Relaxed structures from a DFT study of the Ga vacancy at the P core of the 30° Shockley partial in GaP (F-43m)

They can include metastable forms and reference structures, such as a clean host or a free molecule. Learned potentials proposed many of the starting structures, and made any amorphous part.

The defect in the dipole's cell (Ga287P288, charge -1), relaxed in r2SCAN:
575
Lattice="20.6184 -18.908 0.9328 19.5518 18.908 -0.8187 0 0 15.4207" pbc="T T T"
P 12.017 9.022 -0.341
Ga 27.63 9.883 -0.275
P 16.521 5.882 -0.175
Ga 25.443 6.699 -0.196
P 18.747 9.036 -0.154
P 25.423 9.062 -0.199
Ga 14.259 9.809 -0.221
P 14.291 12.179 -0.195
Ga 16.562 3.52 -0.107
Ga 23.284 3.541 -0.093
P 23.226 5.903 -0.145
Ga 18.756 6.673 -0.141
Ga 20.979 9.832 -0.146
P 21.002 12.198 -0.109
Ga 16.533 12.964 -0.122
Ga 23.232 13 -0.134
Ga 14.494 0.361 0.049
Ga 21.176 0.387 0.041
P 16.598 15.326 -0.036
P 23.289 15.37 -0.05
Ga 18.841 16.13 -0.008
P 12.307 -0.457 0.106
Ga 12.48 -2.796 0.197
Ga 25.832 -2.746 0.227
P 28.174 -6.684 0.389
Ga 10.297 -5.896 0.428
P 10.287 -3.557 0.389
P 30.43 -3.456 0.388
Ga 30.413 -5.846 0.482
P 8.085 -6.677 0.571
Ga 5.976 -2.743 0.751
Ga 32.697 -2.706 0.829
P 6.144 -0.321 1.012
Ga 3.894 0.432 0.976
P 39.628 -0.409 1.077
Ga 37.429 0.396 1.127
P 32.867 -0.358 1.232
P 4.042 2.786 1.163
Ga 6.304 3.501 1.209
P 6.391 5.868 1.339
Ga 33.16 3.608 1.44
P 33.198 5.958 1.473
Ga 8.647 6.626 1.498
P 10.836 2.412 1.633
P 30.948 2.893 1.606
Ga 28.758 6.756 1.607
P 28.745 9.104 1.627
Ga 10.895 9.839 1.559
Ga 13.085 3.375 1.731
P 13.108 5.785 1.657
P 26.56 5.918 1.721
Ga 15.355 6.62 1.736
P 15.369 8.999 1.716
Ga 24.331 9.871 1.737
P 17.713 2.744 1.834
P 24.405 2.754 1.836
Ga 19.939 3.534 1.845
Ga 26.613 3.553 1.773
P 19.888 5.897 1.79
Ga 22.115 6.694 1.782
P 22.105 9.061 1.774
Ga 17.61 9.801 1.77
P 17.641 12.17 1.805
P 24.365 12.246 1.772
Ga 19.877 12.969 1.824
P 28.888 -0.391 1.879
Ga 24.535 0.393 1.933
P 19.934 15.333 1.908
Ga 22.166 16.139 1.891
P 15.613 -0.407 2.002
P 22.325 -0.401 1.967
Ga 10.871 -0.118 1.998
Ga 17.828 0.385 1.972
P 18.003 -16.143 2.123
Ga 20.224 -15.342 2.093
P 20.24 -3.543 2.098
Ga 15.756 -2.763 2.112
Ga 22.461 -2.759 2.104
P 20.292 -12.981 2.166
Ga 15.862 -12.179 2.218
Ga 22.521 -12.191 2.177
P 15.871 -9.825 2.237
P 22.551 -9.831 2.201
Ga 24.79 -9.059 2.247
Ga 18.09 -9.042 2.198
P 18.072 -6.685 2.177
P 24.785 -6.695 2.218
Ga 13.612 -5.894 2.241
Ga 20.294 -5.901 2.166
P 13.55 -3.544 2.184
P 26.979 -3.541 2.196
Ga 29.209 -2.711 2.237
Ga 30.939 0.634 2.239
Ga 11.413 -9.022 2.349
Ga 27.021 -5.904 2.288
Ga 9.437 -2.378 2.298
P 29.282 -9.892 2.394
P 11.393 -6.665 2.355
P 31.536 -6.683 2.444
Ga 7.044 -5.824 2.52
P 7.196 -3.432 2.583
Ga 33.788 -5.922 2.653
P 33.842 -3.556 2.738
Ga 36.107 -2.783 2.831
P 2.748 -0.395 2.86
P 7.28 0.327 2.947
Ga 0.54 0.406 2.913
P 36.332 -0.422 3.036
Ga 34.14 0.36 3.13
P 7.376 2.609 3.179
P 34.243 2.752 3.324
Ga 32.092 6.742 3.413
Ga 9.741 3.324 3.471
Ga 29.883 3.709 3.544
P 9.742 5.747 3.455
P 29.855 6.034 3.534
P 12.005 8.999 3.51
Ga 11.987 6.604 3.553
Ga 14.248 9.801 3.63
Ga 27.637 9.87 3.573
P 14.32 2.709 3.691
P 27.725 2.765 3.693
Ga 16.56 3.512 3.737
P 16.516 5.874 3.677
P 23.231 5.902 3.706
Ga 18.752 6.668 3.708
Ga 25.447 6.702 3.653
P 18.744 9.031 3.697
P 25.424 9.063 3.653
Ga 20.976 9.829 3.703
P 14.278 12.176 3.659
P 20.999 12.193 3.738
Ga 16.523 12.961 3.734
Ga 23.228 12.996 3.709
Ga 27.802 0.379 3.821
P 21.071 2.748 3.779
Ga 23.285 3.539 3.756
P 16.581 15.325 3.826
P 23.292 15.364 3.783
Ga 18.823 16.129 3.847
P 18.992 -0.401 3.89
P 25.609 -0.403 3.898
Ga 14.432 0.361 3.905
Ga 21.2 0.388 3.88
P 21.321 -16.134 4.017
Ga 23.552 -15.325 4.03
P 16.902 -3.548 4.034
Ga 19.112 -2.758 4.012
P 12.206 -0.458 4.008
Ga 16.897 -15.349 4.067
P 16.96 -12.985 4.13
P 23.633 -12.97 4.109
Ga 19.181 -12.194 4.1
P 19.202 -9.833 4.122
Ga 21.429 -9.047 4.125
P 21.417 -6.688 4.102
Ga 16.954 -5.903 4.103
Ga 23.649 -5.911 4.13
P 23.595 -3.551 4.054
Ga 25.823 -2.756 4.088
Ga 25.882 -12.211 4.173
P 12.54 -9.82 4.244
P 25.919 -9.843 4.189
Ga 14.759 -9.043 4.171
P 14.74 -6.692 4.152
P 28.176 -6.68 4.242
P 30.443 -3.452 4.237
Ga 12.467 -2.787 4.161
Ga 28.165 -9.062 4.292
Ga 10.276 -5.853 4.291
Ga 30.417 -5.843 4.332
P 10.24 -3.476 4.292
P 8.081 -6.682 4.429
Ga 5.983 -2.753 4.499
Ga 32.732 -2.738 4.67
P 6.059 -0.338 4.688
Ga 31.004 0.631 4.721
Ga 3.824 0.437 4.802
P 39.588 -0.407 4.936
Ga 37.382 0.395 5.004
P 4.029 2.784 5.031
P 33.05 -0.414 5.075
Ga 6.286 3.521 5.119
P 6.382 5.885 5.172
Ga 33.179 3.613 5.27
P 33.204 5.961 5.319
Ga 8.644 6.624 5.346
P 30.982 2.878 5.422
Ga 10.894 9.839 5.409
P 10.928 2.635 5.508
P 13.141 5.852 5.515
Ga 28.752 6.756 5.486
P 28.743 9.101 5.49
Ga 13.178 3.479 5.59
Ga 26.604 3.554 5.608
P 19.883 5.889 5.641
P 26.554 5.918 5.574
Ga 15.384 6.653 5.59
Ga 22.107 6.677 5.633
P 15.382 9.021 5.568
P 22.083 9.037 5.627
Ga 17.621 9.81 5.621
Ga 24.304 9.827 5.592
P 24.3 12.184 5.629
P 29.063 -0.34 5.725
P 17.719 2.742 5.68
P 24.398 2.753 5.69
Ga 19.942 3.529 5.695
P 17.645 12.174 5.655
Ga 19.879 12.97 5.674
Ga 22.166 16.138 5.734
P 15.666 -0.415 5.804
P 22.305 -0.404 5.83
Ga 17.867 0.385 5.796
Ga 24.506 0.392 5.809
P 19.935 15.332 5.752
P 17.99 -16.143 5.982
Ga 20.214 -15.341 5.956
P 20.287 -12.98 6.023
Ga 22.518 -12.187 6.039
P 18.074 -6.687 6.032
Ga 20.294 -5.902 6.021
P 13.611 -3.589 6.043
P 20.238 -3.544 5.953
P 27 -3.522 6.048
Ga 15.799 -2.768 5.962
Ga 22.458 -2.762 5.96
Ga 11.182 0.319 6.017
Ga 15.867 -12.178 6.07
P 15.872 -9.825 6.09
P 22.551 -9.827 6.058
Ga 24.792 -9.053 6.106
Ga 18.091 -9.043 6.053
P 24.791 -6.687 6.074
Ga 13.632 -5.936 6.093
Ga 27.031 -5.891 6.141
Ga 29.238 -2.679 6.085
P 29.281 -9.894 6.241
Ga 11.423 -9.062 6.18
P 11.416 -6.718 6.165
P 31.533 -6.683 6.297
Ga 9.191 -2.879 6.345
Ga 6.96 -5.93 6.375
P 6.961 -3.577 6.45
Ga 33.783 -5.92 6.515
P 33.828 -3.553 6.613
Ga 36.088 -2.771 6.695
P 2.731 -0.399 6.705
Ga 7.096 0.43 6.75
Ga 0.533 0.404 6.753
P 36.261 -0.404 6.925
Ga 34.052 0.422 7.047
P 7.456 2.751 7.042
P 9.164 -0.599 7.073
P 34.226 2.789 7.19
P 9.767 5.833 7.32
Ga 32.09 6.724 7.267
Ga 9.77 3.449 7.358
Ga 29.887 3.602 7.38
P 29.869 5.96 7.382
Ga 12.011 6.653 7.416
P 12.017 9.034 7.366
Ga 27.622 9.855 7.431
P 14.37 2.73 7.547
P 27.704 2.779 7.539
P 16.532 5.89 7.532
Ga 25.439 6.685 7.511
P 25.414 9.044 7.509
Ga 14.262 9.815 7.486
P 14.289 12.183 7.512
Ga 27.877 0.424 7.617
P 21.07 2.745 7.636
Ga 16.593 3.531 7.593
Ga 23.285 3.536 7.613
P 23.223 5.896 7.562
Ga 18.763 6.673 7.564
P 18.742 9.033 7.554
Ga 20.97 9.82 7.56
P 20.976 12.18 7.597
Ga 16.532 12.965 7.585
Ga 23.199 12.971 7.572
P 25.664 -0.392 7.726
Ga 14.631 0.382 7.742
Ga 21.189 0.386 7.742
P 16.592 15.327 7.67
P 23.224 15.33 7.65
Ga 18.832 16.13 7.698
P 12.478 -0.458 7.827
P 18.983 -0.401 7.75
P 21.316 -16.137 7.874
Ga 16.894 -15.344 7.928
Ga 23.547 -15.33 7.904
P 16.912 -3.552 7.896
P 23.602 -3.543 7.907
Ga 19.119 -2.758 7.871
Ga 25.832 -2.747 7.936
P 16.957 -12.981 7.987
P 23.633 -12.974 7.967
Ga 19.179 -12.192 7.959
Ga 25.886 -12.221 8.037
P 19.203 -9.831 7.979
P 25.919 -9.849 8.045
Ga 14.757 -9.059 8.03
Ga 21.429 -9.044 7.982
P 14.744 -6.707 8.016
P 21.42 -6.684 7.958
Ga 16.957 -5.909 7.96
Ga 23.653 -5.905 7.984
Ga 12.508 -2.822 7.969
P 12.535 -9.835 8.1
Ga 28.165 -9.065 8.145
P 28.174 -6.682 8.096
Ga 10.328 -6.053 8.14
P 10.354 -3.743 8.144
P 30.431 -3.454 8.097
Ga 30.414 -5.844 8.189
P 8.073 -6.71 8.279
Ga 5.88 -2.772 8.413
Ga 32.699 -2.705 8.538
P 5.917 -0.401 8.595
Ga 3.764 0.427 8.676
P 39.608 -0.409 8.784
Ga 37.415 0.396 8.835
P 32.872 -0.356 8.944
P 4.051 2.778 8.886
Ga 6.332 3.526 8.977
P 6.387 5.893 9.047
Ga 33.158 3.608 9.152
P 33.195 5.958 9.186
Ga 8.644 6.651 9.217
P 10.989 2.682 9.341
P 30.947 2.892 9.317
Ga 28.754 6.744 9.318
P 28.742 9.089 9.338
Ga 10.899 9.852 9.269
P 9.222 -0.61 9.358
Ga 13.217 3.516 9.441
P 13.164 5.883 9.367
P 26.555 5.91 9.432
Ga 15.401 6.672 9.447
P 15.389 9.036 9.427
Ga 24.305 9.826 9.447
P 17.729 2.747 9.543
P 24.401 2.751 9.547
Ga 26.61 3.547 9.484
P 19.887 5.893 9.5
Ga 22.109 6.678 9.492
P 22.084 9.038 9.484
Ga 17.625 9.819 9.48
P 17.641 12.181 9.516
P 24.306 12.183 9.481
Ga 19.872 12.97 9.536
P 28.889 -0.39 9.591
Ga 24.532 0.391 9.645
Ga 19.949 3.533 9.554
P 19.917 15.331 9.618
Ga 22.141 16.137 9.603
P 15.7 -0.408 9.701
P 22.321 -0.401 9.681
Ga 11.328 0.352 9.691
Ga 17.891 0.39 9.678
P 17.994 -16.143 9.836
Ga 20.213 -15.34 9.812
P 20.245 -3.542 9.811
Ga 15.802 -2.766 9.819
Ga 22.466 -2.759 9.816
P 20.288 -12.979 9.879
Ga 15.861 -12.185 9.931
Ga 22.518 -12.188 9.896
P 15.872 -9.832 9.95
P 22.549 -9.828 9.915
Ga 18.09 -9.045 9.91
P 18.076 -6.688 9.89
P 24.784 -6.693 9.929
Ga 13.632 -5.935 9.949
Ga 20.296 -5.901 9.878
P 13.608 -3.581 9.896
P 26.979 -3.54 9.906
Ga 29.209 -2.711 9.947
Ga 24.789 -9.057 9.961
Ga 27.022 -5.904 9.998
Ga 9.22 -2.901 10.017
Ga 30.941 0.633 9.951
P 29.284 -9.874 10.103
Ga 11.431 -9.094 10.058
P 11.432 -6.761 10.065
P 31.539 -6.673 10.153
Ga 6.97 -5.931 10.232
P 6.985 -3.582 10.294
Ga 33.793 -5.915 10.364
P 33.846 -3.552 10.449
Ga 36.113 -2.78 10.545
Ga 7.235 0.343 10.488
P 2.689 -0.402 10.581
Ga 0.506 0.407 10.631
P 36.339 -0.42 10.756
Ga 34.145 0.361 10.847
P 7.513 2.689 10.88
P 34.24 2.754 11.039
Ga 32.093 6.735 11.137
Ga 9.8 3.429 11.213
P 9.78 5.825 11.169
P 29.853 6.033 11.249
P 12.021 9.038 11.222
Ga 29.881 3.708 11.257
Ga 12.016 6.657 11.272
Ga 14.263 9.824 11.344
Ga 27.632 9.858 11.288
P 14.365 2.737 11.406
P 27.723 2.764 11.406
P 16.534 5.891 11.389
P 23.227 5.898 11.419
Ga 18.763 6.675 11.421
Ga 25.444 6.694 11.367
P 18.746 9.036 11.41
P 25.419 9.052 11.365
Ga 20.974 9.824 11.417
P 14.287 12.194 11.373
Ga 16.531 12.971 11.45
Ga 23.21 12.98 11.425
Ga 27.801 0.378 11.534
P 21.069 2.748 11.496
Ga 16.59 3.53 11.452
Ga 23.283 3.537 11.471
P 20.986 12.185 11.451
P 16.589 15.333 11.542
P 23.253 15.34 11.496
P 18.996 -0.398 11.623
P 25.606 -0.404 11.611
Ga 14.549 0.38 11.594
Ga 21.203 0.389 11.601
Ga 18.832 16.133 11.568
P 21.319 -16.135 11.728
Ga 23.559 -15.334 11.747
Ga 19.122 -2.756 11.727
P 12.364 -0.428 11.661
Ga 16.894 -15.349 11.782
P 16.958 -12.985 11.845
P 23.636 -12.974 11.822
Ga 19.179 -12.194 11.815
P 19.201 -9.832 11.837
Ga 21.428 -9.045 11.839
P 21.417 -6.686 11.816
Ga 16.959 -5.905 11.817
Ga 23.65 -5.911 11.843
P 23.595 -3.55 11.768
P 16.916 -3.549 11.752
Ga 12.473 -2.787 11.8
Ga 25.823 -2.756 11.801
Ga 25.886 -12.208 11.895
P 25.92 -9.84 11.903
Ga 14.761 -9.053 11.886
P 14.748 -6.704 11.87
P 30.445 -3.45 11.949
P 12.543 -9.831 11.979
Ga 28.167 -9.058 12.008
P 28.178 -6.676 11.954
Ga 10.308 -5.952 11.98
Ga 30.419 -5.841 12.045
P 10.292 -3.615 11.959
P 8.078 -6.7 12.139
Ga 5.919 -2.752 12.269
Ga 32.735 -2.737 12.382
P 6.036 -0.391 12.438
Ga 31.006 0.63 12.434
Ga 3.855 0.407 12.483
P 39.601 -0.406 12.675
Ga 37.392 0.394 12.73
P 4.068 2.767 12.723
P 33.053 -0.414 12.789
Ga 6.346 3.502 12.788
P 6.395 5.877 12.886
Ga 33.179 3.614 12.988
P 33.204 5.962 13.043
P 30.982 2.878 13.135
Ga 8.651 6.633 13.067
Ga 10.898 9.845 13.127
P 10.976 2.674 13.21
P 13.16 5.878 13.225
Ga 28.752 6.761 13.201
P 28.742 9.106 13.208
P 9.099 -0.542 13.282
Ga 13.194 3.508 13.299
Ga 26.603 3.556 13.322
P 26.554 5.921 13.29
Ga 15.395 6.669 13.301
Ga 22.108 6.68 13.348
P 15.391 9.034 13.282
P 22.086 9.041 13.341
Ga 17.628 9.82 13.336
Ga 24.308 9.835 13.304
P 24.31 12.193 13.338
P 29.064 -0.34 13.436
P 17.715 2.745 13.405
P 24.397 2.754 13.404
Ga 19.939 3.531 13.414
P 19.883 5.892 13.358
P 17.654 12.182 13.371
Ga 19.888 12.977 13.391
Ga 17.852 0.388 13.531
Ga 24.504 0.392 13.525
P 19.952 15.339 13.474
Ga 22.188 16.146 13.457
P 15.647 -0.407 13.553
P 22.302 -0.403 13.551
Ga 11.195 0.319 13.573
P 17.991 -16.143 13.695
Ga 20.215 -15.343 13.665
P 20.29 -12.981 13.735
Ga 22.521 -12.188 13.748
P 18.071 -6.684 13.75
Ga 20.292 -5.9 13.736
P 13.601 -3.577 13.715
P 20.236 -3.542 13.673
Ga 15.789 -2.762 13.664
Ga 22.457 -2.76 13.675
Ga 15.865 -12.176 13.786
P 15.87 -9.823 13.81
P 22.552 -9.828 13.77
Ga 24.794 -9.055 13.82
Ga 18.089 -9.04 13.768
P 24.792 -6.688 13.787
Ga 13.625 -5.924 13.794
P 27.001 -3.522 13.76
Ga 29.238 -2.679 13.797
Ga 11.419 -9.045 13.913
P 11.408 -6.698 13.91
Ga 27.031 -5.892 13.854
Ga 9.195 -2.763 13.892
P 29.286 -9.886 13.959
P 31.536 -6.677 14.012
Ga 6.97 -5.907 14.091
Ga 33.786 -5.917 14.23
P 6.99 -3.558 14.165
P 33.831 -3.551 14.328
Ga 36.093 -2.77 14.41
P 2.802 -0.395 14.436
Ga 7.314 0.383 14.405
Ga 0.587 0.401 14.484
P 36.264 -0.405 14.644
P 7.478 2.728 14.737
Ga 34.055 0.42 14.762
P 34.23 2.786 14.902
P 9.772 5.802 15.032
Ga 32.086 6.74 14.988
Ga 9.768 3.398 15.079
Ga 29.888 3.606 15.092
P 29.87 5.965 15.094
Ga 12.003 6.636 15.13
Ga 27.879 0.426 15.328
P 14.332 2.715 15.264
P 27.706 2.781 15.251
P 25.667 -0.391 15.437
P 21.068 2.747 15.352
P 18.964 -0.399 15.479
P 21.332 -16.137 15.576
Ga 16.896 -15.344 15.64
Ga 23.565 -15.336 15.577
P 16.889 -3.542 15.612
P 23.603 -3.544 15.619
Ga 19.101 -2.756 15.586
P 16.959 -12.982 15.7
P 23.641 -12.979 15.672
Ga 19.18 -12.192 15.668
Ga 25.896 -12.232 15.741
P 19.204 -9.831 15.69
Ga 14.75 -9.039 15.744
Ga 21.43 -9.044 15.692
P 14.729 -6.686 15.73
P 21.421 -6.685 15.669
Ga 16.945 -5.899 15.673
Ga 23.653 -5.905 15.695
P 25.923 -9.857 15.758
P 12.529 -9.813 15.83
Ga 28.166 -9.067 15.86
